First-principles data

Q: What does GGA-PBEsol give for TlMo3Te3 (P63/m)?
A: The formation energy is -0.27 eV per atom.

Task: estimate the GGA-PBEsol result for Ba8CaZn7As8F8 (I-4m2).
Answer: formation energy -1.94 eV per atom